reaction Ta(NH3)Cp(CO)3* → TaCp(CO)3* + NH3* on N-terminated ε-TaN(10-11)
functional: rev-vdW-DF2
Ta-N distance in the transition state (breaking bond): 3.06 Å
magnitude of the transition state's imaginary frequency (rigid slab): 128 cm-1
net Bader charge on the adsorbate in the transition state: -3.07 e
zero-point correction to the forward barrier: -0.03 eV